Simulation summary

Ce on the In site (CeIn) in ordered In0.5Al0.5P [No. 115] was studied in r²SCAN with HSE06 band edges (remark: a further charge may be stable; not checked against measurements), where its highest stable charge equals 1 e and its lowest stable charge equals 0.00 e.
Pd on the Cd site (PdCd) in cubic CdS [No. 216] was studied in HSE06 (remark: a charge may not be stable), where its highest stable charge equals 2 e.